Calculated properties

harmonic transition-state theory on r²SCAN+rVV10//rev-vdW-DF2 gives MoCl5* dissociation to MoCl4* + Cl* on Si/Mo(110) with 10.7 Si atoms/nm² (supercell area of 1.12 nm²) (remark: the same calculation in rev-vdW-DF2 missed its lab check on clean surfaces' barriers; an adsorbed state may be short-lived; it may split as it lands; no saddle, as the path falls straight to the products; may be too fast, as any rise to the separated fragments isn't counted) a log10 of the forward rate coefficient in s⁻¹ at 200 °C of 9.1, a log10 of the forward rate coefficient in s⁻¹ at 300 °C of 9.6 and a log10 of the forward rate coefficient in s⁻¹ at 400 °C of 10.0.